r²SCAN+rVV10 gives the reaction Si-H* + GeH4 → Si-GeH3* + H2 on Si(110), with one H on each top Si atom (1.25 nm² cell) a H-H separation at the saddle point (bond formed in the reaction) of 0.87 Å, a Ge–Si separation at the saddle point for the bond that forms of 3.18 Å, a dTS(Si–H) of the bond cleaved in the reaction of 1.94 Å, a dTS(Ge–H) of the bond cleaved in the reaction of 1.91 Å, a lower bound on the imaginary frequency of the transition state of 646 1/cm and a zero-point correction to the activation energy measured from the separated reactants of -0.07 eV. r²SCAN+rVV10 predicts that the reaction H* + H* → H2(g) (recombinative desorption) at two top atoms that surface each other across a trough (Ga-H and As-H) on GaAs (110) surface, otherwise clean (1.35 nm² supercell) has a TS distance between the two H atoms that become bonded of 1.23 Å, a TS bond length of the Ga–H bond that is cleaved of 1.74 Å, a TS bond length of the As–H bond that is cleaved of 1.72 Å and a lower bound on the imaginary frequency of the transition state of 1105 1/cm. r²SCAN+rVV10 gives the reaction Ge-H* + PH3 → Ge-PH2* + H2 on Si0.5Ge0.5(100)-(2×1):H (1 H per dimer atom) (surface cell area 1.22 nm²) (remark: one random arrangement of the alloy) a H-H separation at the saddle point (bond formed in the reaction) of 0.95 Å, a P–Ge separation at the saddle point for the bond that forms of 2.78 Å, a dTS(Ge–H) of the bond cleaved in the reaction of 1.90 Å, a dTS(P–H) of the bond cleaved in the reaction of 1.72 Å and a lower bound on the imaginary frequency of the transition state of 1017 1/cm. r²SCAN+rVV10 gives the reaction H(g) + H* → H2(g) (abstraction by a radical) at a surface C atom on H-covered 4H-SiC(000-1) (0.98 nm² cell) a TS distance between the two H atoms that become bonded of 0.96 Å, a TS bond length of the C–H bond that is cleaved of 1.32 Å and a lower bound on the imaginary frequency of the transition state of 999 1/cm. r²SCAN+rVV10 gives the reaction H* + H* → H2(g) (recombinative desorption) at neighbouring atoms of two dimers in one row (Si-H and Si-H) on otherwise clean Si(001)-2×1 with one Sb atom replacing the atom at the nearest equivalent top site not bonded to the site (2.36 nm² supercell) (remark: a bare dimer is flat rather than buckled in some state) a TS distance between the two H atoms that become bonded of 0.81 Å, a TS bond length of the shorter of the two Si–H bonds that are cleaved of 2.21 Å, a TS bond length of the longer of the two Si–H bonds that are cleaved of 2.22 Å and a lower bound on the imaginary frequency of the transition state of 342 1/cm. r²SCAN+rVV10 gives the reaction H2 → H* + H* on 1 ML H(fcc)/Co(0001) (surface cell area 0.84 nm²) a transition-state distance of the cleaved H-H bond of 1.48 Å, a lower bound on the imaginary frequency of the transition state of 573 1/cm and a zero-point correction to the activation energy measured from the separated reactants of 0.07 eV. r²SCAN+rVV10 predicts that the reaction H(g) + CH3* → CH2* + H2(g) (abstraction by a radical) at a surface C atom on (111) surface of diamond covered with hydrogen except at the reaction site (with an H-terminated C neighbour, 0.88 nm² supercell) has a TS distance between the two H atoms that become bonded of 0.92 Å, a TS bond length of the C–H bond that is cleaved of 1.37 Å and a lower bound on the imaginary frequency of the transition state of 1237 1/cm. r²SCAN+rVV10 predicts that the reaction H* + H* → H2(g) (recombinative desorption) at neighbouring atoms of two dimers in one row (Ge-H and Ge-H) on otherwise clean germanium(001)-2×1, strained by −3.0% in-plane (2.41 nm² supercell) has a TS distance between the two H atoms that become bonded of 0.86 Å, a TS bond length of the shorter of the two Ge–H bonds that are cleaved of 2.06 Å, a TS bond length of the longer of the two Ge–H bonds that are cleaved of 2.06 Å and a lower bound on the imaginary frequency of the transition state of 118 1/cm.